Simulation summary

Calculations on a neutral H interstitial in RuSn (space group Pm-3m) (32-atom cell, Sn-rich) with MS-PBEl (remark: doubtful: it includes the strain energy of another functional's geometry) yield a defect formation energy of 1.4 eV. Calculations on a neutral tantalum vacancy defect (15-fold site) in Ta4Ga2N (space group Pbam) (28 atoms per supercell, pure elements as reference) with vdW-DF-C09 (remark: doubtful: it includes the strain energy of another functional's geometry) yield a defect formation energy of 2.8 eV. With PBEsol, we obtain for a neutral cesium antisite on the rubidium site in Cs2RbInI4 (space group P2/m) (32 atoms per supercell, pure elements as reference) a defect formation energy of -0.1 eV. Calculations on a neutral magnesium interstitial in MgPb3SnS5 (space group Cm) (30 atoms per supercell, pure elements as reference) with PBEsol yield a defect formation energy of 0.5 eV. Calculations on a neutral hafnium vacancy defect in ordered Hf0.5Ti0.5N (space group P6_3/mmc) (32 atoms per supercell, pure elements as reference) with MS-PBEl (remark: doubtful: it includes the strain energy of another functional's geometry) yield a defect formation energy of 3.8 eV. With HSE06, we obtain for a neutral phosphorus vacancy defect (site 2 of 6) in GaAl6P6As (space group R3m) (42 atoms per supercell, pure elements as reference) (remark: doubtful: it includes the strain energy of another functional's geometry) a defect formation energy of 4.1 eV. Calculations on a neutral titanium vacancy defect in Ta3TiV2C6 (space group P3m1) (48 atoms per supercell, pure elements as reference) with HSE06 (remark: doubtful: it includes the strain energy of another functional's geometry) yield a defect formation energy of 6.7 eV. With PET-MAD-S 1.6 (machine-learned potential), we obtain for a neutral carbon interstitial in Ti5TaIn4 (space group P4/mmm) (40 atoms per supercell, pure elements as reference) a defect formation energy of -1.3 eV. Calculations on a neutral magnesium vacancy defect (site 3 of 3) in Mg6VFeO8 (space group P4/mmm) (32 atoms per supercell, pure elements as reference) with rMS-RPBEl (remark: doubtful: it includes the strain energy of another functional's geometry) yield a defect formation energy of 1.7 eV. Calculations on a neutral As vacancy (site 1 of 3) in TeAs2 (space group P-3m1) (63-atom cell, Te-rich) with rVV10 (remark: doubtful) yield a defect formation energy of 1.5 eV. With HSE06, we obtain for a neutral hydrogen interstitial in TlYbS2 (space group R-3m) (28 atoms per supercell, pure elements as reference) (remark: doubtful: it includes the strain energy of another functional's geometry) a defect formation energy of 1.6 eV. Calculations on a neutral oxygen interstitial in AgAlO2 (space group I-42d) (32 atoms per supercell, pure elements as reference) with r²SCAN+D3(BJ)-ATM yield a defect formation energy of 1.4 eV. With r²SCAN+D3(BJ), we obtain for a neutral gold antisite on the vanadium site in V6AuSi (space group Pm-3) (32 atoms per supercell, pure elements as reference) (remark: doubtful: it includes the strain energy of another functional's geometry) a defect formation energy of 0.7 eV. With HSE06, we obtain for a neutral Nb vacancy in Nb3W (space group R-3m) (32-atom cell, Nb-rich) (remark: doubtful: it includes the strain energy of another functional's geometry) a defect formation energy of 3.3 eV. Calculations on a neutral Al vacancy (site 5 of 5) in Pt2Cu4Al9 (space group R3) (30-atom cell, from the pure elements) with r²SCAN+D3(BJ) yield a defect formation energy of 1.5 eV. Calculations on a neutral manganese vacancy defect in ZrMnZn4 (space group F-43m) (24 atoms per supercell, pure elements as reference) with HSE06 (remark: doubtful: it includes the strain energy of another functional's geometry) yield a defect formation energy of 1.3 eV. With r²SCAN+rVV10, we obtain for a neutral calcium antisite on the strontium site (site 1 of 2) in Sr2CaPbS4 (space group P2/m) (32 atoms per supercell, pure elements as reference) (remark: doubtful: it includes the strain energy of another functional's geometry) a defect formation energy of 0.1 eV. Calculations on a neutral selenium interstitial in Sn3Ge3Se2Te4 (space group P1) (24 atoms per supercell, pure elements as reference) with LDA (remark: doubtful: it includes the strain energy of another functional's geometry) yield a defect formation energy of 1.4 eV. Calculations on a neutral vanadium vacancy defect (site 2 of 3) in WV3SeTe7 (space group R3m) (36 atoms per supercell, pure elements as reference) with r²SCAN+rVV10 (remark: doubtful: the cells may differ in a second way, such as a distortion that only some of them made, so their differences needn't come from the stated change) yield a defect formation energy of 2.6 eV. Calculations on a neutral sulfur vacancy defect (site 3 of 4) in Zn6S4SeTe (space group Cm) (36 atoms per supercell, pure elements as reference) with LDA (remark: doubtful: it includes the strain energy of another functional's geometry) yield a defect formation energy of 4.2 eV. With PBEsol, we obtain for a neutral oxygen vacancy defect (site 5 of 8) in TiGeO4 (space group Cm) (36 atoms per supercell, pure elements as reference) a defect formation energy of 4.9 eV. Calculations on a neutral tantalum vacancy defect in HfTaC2 (space group R-3m) (28 atoms per supercell, pure elements as reference) with LDA (remark: doubtful: it includes the strain energy of another functional's geometry) yield a defect formation energy of 7.0 eV. Calculations on a neutral zirconium antisite on the hafnium site (site 3 of 3) in Hf5ZrRu6 (space group Cmmm) (36 atoms per supercell, pure elements as reference) with optB88-vdW (remark: doubtful: it includes the strain energy of another functional's geometry) yield a defect formation energy of 0.3 eV. Calculations on a neutral carbon vacancy defect in Y8CN3 (space group R-3m) (48 atoms per supercell, pure elements as reference) with TM (remark: doubtful: it includes the strain energy of another functional's geometry) yield a defect formation energy of 2.1 eV.